Formula, Symmetry, System, Functional, Remark, Result
HfZrAs2S2, Imm2, "(100) surface, 5.3 Å film", HISS, doubtful, electronic density of states near the Fermi level (within about 0.2 eV) 0.293 states/eV per atom
Zr8C3N4O, R-3m, -, DFT-PBEsol, -, electronic density of states near the Fermi level (within about 0.4 eV) 0.269 states/eV per atom
ordered In0.2Al0.6Ga0.2Sb, Cm, -, r2SCAN+D4, -, onset energy of strong light absorption (abs. coeff. 10/μm) 2.022 eV; spectral reflectance at 589 nm 42.23 %; 589 nm refractive index 4.602; 193 nm refractive index 0.825; k at 193 nm 2.270
Ta2CrS5Se, Cm, -, r2SCAN+D3(BJ), -, magnetic moment per atom 0.2 μB per atom
Ag2HfCl6, P-31m, "sheet, 2 layers", r2SCAN+D3(BJ), -, E_vac − E_VBM 7.1 eV
BaHfP2O8, C2/m, -, hybrid DFT (HSE06), doubtful, directionally averaged hole effective mass (harmonic mean) 2.584 m0
TiIrPt2, P4/mmm, "nickel incorporated on the platinum sublattice, 1 out of 16", DFT (r2SCAN), -, "a 3.846 angstrom; cell length c 3.950 angstrom; doped-site bond distance d_avg, averaged over the 12 nearest neighbours 2.705 angstrom; volumetric strain based on volume per atom -0.865 %"
FePtMn2Ni4, Amm2, -, PET-OMat-S (machine-learned potential), doubtful: the cell and its end members may not have kept one structure, ΔE_mix vs. P-6m2 FePtNi6 and P-6m2 FePtMn6 -55.47 meV atom⁻¹
LuCuO3, R-3c, -, SCAN, -, theoretical energy band gap 0.0 eV
Ag2CdSiS3Te, Cm, "(010) surface, 15.7 Å film", TM, -, electron affinity χ 4.3 eV
LaYCo2(010) surface, Amm2, thickness t = 10.0 Å, DFT-PBEsol, -, surface energy per unit area 1.4 J m⁻²
ordered In0.875Al0.125P0.5As0.5, Cmm2, "neutral indium-on-arsenic antisite defect (next to 1 Al and 3 In), 32 atoms/cell", DFT (LDA), -, theoretical electronic gap between occupied and empty levels 0.000 eV